{"compound": "an In vacancy near the interface of Al2O3 on In-terminated InP(001)", "system": "1.2 Å into the InP from interface 1, the upper cation-terminated (001) face of InP against Al2O3, at a site bonded to 2 O + 2 P", "method": "HSE06 hybrid DFT", "remark": "one site in one model; a metastable level; the defect moves or rebonds away from this site; includes a wider rearrangement of the stack; not converged with the cell's size; a charge may be bound only by the small cell; this method missed its lab check; includes rebonding", "vertical trap level above EV of InP, charge state +2 → +1 [eV]": 1.15, "relaxation energy after the vertical transition from charge +2 to +1 [eV]": 0.94, "configuration coordinate displacement ΔQ for the +2/+1 transition [amu^½ Å]": 24.4}